Calculated properties

| compound | symmetry | functional | result |
|---|---|---|---|
| La2ZnGe3 | Fmmm, no. 69 | r2SCAN | resistivity times mean free path along worst axis 42.7 ×10⁻¹⁶ Ω m² |
| W4Cr3 | I4/mmm, no. 139 | r2SCAN | mean Bader basin volume (W) 16.4 Å³; mean Bader basin volume (Cr) 11.6 Å³ |